DFT results

r2SCAN meta-GGA gives CaMg4 (I4/m, #87) a width of hyperbolic range of 0.00 eV and a mean interband ε2 from 800 to 2500 nm of 59.
r2SCAN meta-GGA gives MoPtRhW (Pmmm, #47) a width of hyperbolic range of 0.00 eV and a mean interband ε2 from 800 to 2500 nm of 39.
r2SCAN meta-GGA gives CuMg2Ni (P4/mmm, #123) a width of hyperbolic range of 0.00 eV and a mean interband ε2 from 800 to 2500 nm of 33.
r2SCAN meta-GGA predicts that AlAu4Mg2Y (R-3m, #166) has a width of hyperbolic range of 0.00 eV and a mean interband ε2 from 800 to 2500 nm of 43.
r2SCAN meta-GGA predicts that Al2CaPd4Y (P-6m2, #187) has a width of hyperbolic range of 0.00 eV and a mean interband ε2 from 800 to 2500 nm of 29.
r2SCAN meta-GGA predicts that Sr3Au2Al3 (Cmcm) has a width of hyperbolic range of 0.00 eV and a mean interband ε2 from 800 to 2500 nm of 32.
r2SCAN meta-GGA predicts that Al10CaNi2 (Cmcm, #63) has a width of hyperbolic range of 0.00 eV and a mean interband ε2 from 800 to 2500 nm of 71.
r2SCAN meta-GGA gives N4Sc2YZr (P2/m, #10) a width of hyperbolic range of 0.00 eV and a mean interband ε2 from 800 to 2500 nm of 0.78.
r2SCAN meta-GGA predicts that CuGa2MgRh4 (P4/mmm, #123) has a width of hyperbolic range of 0.00 eV and a mean interband ε2 from 800 to 2500 nm of 28.
r2SCAN meta-GGA predicts that BiCa2Pd4Sn3 (P-4m2, #115) has a width of hyperbolic range of 0.00 eV and a mean interband ε2 from 800 to 2500 nm of 40.
r2SCAN meta-GGA predicts that Rh5SnZn4 (P4/mmm, #123) has a width of hyperbolic range of 0.00 eV and a mean interband ε2 from 800 to 2500 nm of 26.
r2SCAN meta-GGA gives PdRh8 (I4/mmm, #139) a width of hyperbolic range of 0.00 eV and a mean interband ε2 from 800 to 2500 nm of 76.
r2SCAN meta-GGA gives Ga5ScZn (P4/mmm, #123) a width of hyperbolic range of 0.00 eV and a mean interband ε2 from 800 to 2500 nm of 61.
r2SCAN meta-GGA predicts that AgAl2Ga9 (C2/m, #12) has a width of hyperbolic range of 0.00 eV and a mean interband ε2 from 800 to 2500 nm of 64.
r2SCAN meta-GGA predicts that Ga2LaNiRh (P4/nmm, #129) has a width of hyperbolic range of 0.00 eV and a mean interband ε2 from 800 to 2500 nm of 37.
r2SCAN meta-GGA gives Ca2Ni6AlSi (R-3) a width of hyperbolic range of 0.00 eV and a mean interband ε2 from 800 to 2500 nm of 32.
r2SCAN meta-GGA gives CdHf2 (I4/mmm, #139) a width of hyperbolic range of 0.00 eV and a mean interband ε2 from 800 to 2500 nm of 34.
r2SCAN meta-GGA predicts that La6Au5Ge (Immm) has a width of hyperbolic range of 0.00 eV and a mean interband ε2 from 800 to 2500 nm of 41.
r2SCAN meta-GGA predicts that Mg3NbRh4 (I4/mmm, #139) has a width of hyperbolic range of 0.00 eV and a mean interband ε2 from 800 to 2500 nm of 40.
r2SCAN meta-GGA predicts that ordered CaMg1.5Zn0.5 (R-3m, #166) has a width of hyperbolic range of 0.00 eV and a mean interband ε2 from 800 to 2500 nm of 35.
r2SCAN meta-GGA gives GePd4Sb3Sr2 (P-4m2, #115) a width of hyperbolic range of 0.00 eV and a mean interband ε2 from 800 to 2500 nm of 30.
r2SCAN meta-GGA predicts that Ni6PSb2 (P-62m, #189) has a width of hyperbolic range of 0.00 eV and a mean interband ε2 from 800 to 2500 nm of 31.
r2SCAN meta-GGA gives Sr2YIn3 (Cmmm) a width of hyperbolic range of 0.00 eV and a mean interband ε2 from 800 to 2500 nm of 25.
r2SCAN meta-GGA predicts that Ga4Ir3Pt (P4/mmm, #123) has a width of hyperbolic range of 0.00 eV and a mean interband ε2 from 800 to 2500 nm of 27.